| Compound | Space group | Method | Result |
|---|---|---|---|
| RbBaYWO6 | F-43m | r2SCAN | average volume per atom 15 Å³/atom |
| HBO<sub>2</sub> | Pna2<sub>1</sub> | r2SCAN | maximum electromechanical coupling coefficient k_t² 32.8 %; highest longitudinal piezoelectric charge constant 19.2 pC/N; maximum longitudinal piezoelectric stress coefficient 2.42 C m⁻²; maximum effective transverse piezoelectric coefficient e<sub>31</sub>,f 1.72 C m⁻²; g<sub>33</sub>,max 144.9 mV m/N; largest ratio of the squared effective piezoelectric coefficient e<sub>31</sub>,f to the absolute permittivity 26.2 GPa |
| PbTi2SnO6 | R3m | r2SCAN | density 6.82 g cm⁻³; energy above the convex hull of competing phases 70 meV atom⁻¹; cohesive energy 5.72 eV/atom |
| AlCrV2O8 | C2/m | r²SCAN+U, with HSE06's ε∞ | static dielectric constant 9 |